First-principles data

Ti5In4Ga (P4/mmm), +1.5% uniaxial strain along [110]
functional: PET-OMat-S (machine-learned potential)
mean atomic volume: 19 A^3/atom

SrPdIrAl5 (Imm2)
functional: HSE06
computed Eg: 0.0 eV

tetragonal Hf₄MoGa (No. 124)
functional: r2SCAN
density of states within about 0.4 eV of the Fermi energy: 0.892 states/eV per atom

cubic Ti₃Sn (No. 221), biaxially strained by -1.2% in the (110) plane
functional: PBEsol
density of states within about 0.2 eV of the Fermi energy: 1.446 states/eV per atom
elastic strain energy: 3.844 meV/atom
average in-plane stress (tensile positive): -2.975 GPa

Ga7P5Sb2 (R3m)
functional: GFN1-xTB (tight binding)
G_VRH: 23.22 GPa
E_Hill: 62.22 GPa
C11: 94.95 GPa
C12: 58.89 GPa
C13: 36.57 GPa
C33: 128.1 GPa

monoclinic RhCoNi₂Cu₂ (No. 8)
functional: MACE-MPA-0 (machine-learned potential)
B0: 175 GPa

rhombohedral Ca₃Ni₇SiGe (No. 166), R-3m-type order, 0% pairs of dissimilar atoms
functional: PET-OMat-S (machine-learned potential)
formation energy from the elements: -0.4 eV/atom

36H-silicon carbide, shear strain of +6.75% between the [0001] and [11-20] directions
functional: PBEsol
elastic strain energy: 23.27 meV/atom
τ: 10.62 GPa

monoclinic C₆H₉N₃S₂ (No. 4)
functional: r2SCAN+D3(BJ)-ATM
effective mass of electrons: 2.76 m_e

orthorhombic RuCu₂Al₄ (No. 65)
functional: MS2
remark: doubtful: it includes the strain energy of another functional's geometry
formation energy from the elements: -0.4 eV/atom

hexagonal HfNbCS (No. 186)
functional: rev-vdW-DF2
density of states within about 0.4 eV of the Fermi energy: 0.357 states/eV per atom

rhombohedral Lu₂CCl₂ (No. 166), under 1 GPa pressure
functional: r2SCAN+D3(BJ)
mean atomic volume: 20 A^3/atom